First-principles data

formula; case; functional; remark; result
alpha-Al2O3; Ca dopant on an Al site (CaAl), charge 0, spin 1/2, about C1 symmetry, nucleus: Al with 6 O at 1.84 to 2.00 Å, 1.87 Å from the atom with the most spin; r2SCAN on HSE06 geometries; the sign means little, as η is near 1; quadrupole coupling eQVzz/h of ²⁷Al -2.13 MHz
2H-AlN; Hf-Zr pair (HfAl–ZrAl), charge +1, spin 1/2, about C1 symmetry, nucleus: Al with 4 N at 1.88 to 1.90 Å, 5.43 Å from the atom with the most spin, mean of 2 alike; r2SCAN on HSE06 geometries; -; "quadrupole coupling eQVzz/h of ²⁷Al 2.44 MHz; net spin on the atom (in its Voronoi cell) 0.004 electrons"